Calculations on 3C-SiC (F-43m) with V on 3.12% of the C sites (1.5×10²¹ cm⁻³) (periodic array of neutral dopants, at the undoped r2SCAN lattice, site symmetry 3m, no spin-orbit coupling) with r²SCAN (remark: not checked against measurements; its carriers are neither clearly free nor bound; the conduction band edge is ill-defined) yield a shift on doping of the fourth-lowest level into which the conduction band edge splits (majority spin) of 0.747 eV and a spectral weight of the fourth-lowest level into which the conduction band edge splits (majority spin) of 14 %. Calculations on 2H-stacked MoTe2 (P63/mmc) in which tin substitutes for 4.17% of the molybdenum atoms (impurity density 5.4×10²⁰ cm⁻³) (bulk layered compound, periodic impurities in the neutral charge state, lattice vectors from r2SCAN+rVV10 before doping, SOC off) with r2SCAN on r2SCAN+rVV10 geometries (remark: not checked against measurements) yield a shift on doping of the fourth-lowest level into which the conduction band edge splits (majority spin) of 0.271 eV and a spectral weight of the fourth-lowest level into which the conduction band edge splits (majority spin) of 18 %.